{"formula": "CoCrF6", "sg": "No. 14", "xc": "r²SCAN+U fit to orders", "magnon bandwidth by the fit to orders [meV]": 55, "Curie-Weiss temperature by the fit to orders [K]": -345, "magnon speed by the fit to orders [km/s]": 10.4, "mean-field Néel temperature by the fit to orders [K]": 371}
{"formula": "Rb2NiFeCl6", "sg": "No. 123", "xc": "r²SCAN+U+rVV10 fit to orders", "magnon bandwidth by the fit to orders [meV]": 125, "Curie-Weiss temperature by the fit to orders [K]": -341, "magnon speed by the fit to orders [km/s]": 22.4}
{"formula": "MnCl2 (manganese(II) chloride)", "sg": "No. 58", "xc": "r²SCAN+U+rVV10 fit to orders", "magnon bandwidth by the fit to orders [meV]": 16, "Curie-Weiss temperature by the fit to orders [K]": -127, "magnon speed by the fit to orders [km/s]": 6.0, "experiment": "MnCl2 (R-3m): Curie-Weiss temperature 3 K"}
{"formula": "MgNi3O4", "sg": "Pm-3m", "xc": "r²SCAN+U fit to orders", "magnon bandwidth by the fit to orders [meV]": 127, "Curie-Weiss temperature by the fit to orders [K]": -463, "magnon speed by the fit to orders [km/s]": 44.1, "mean-field Néel temperature by the fit to orders [K]": 476}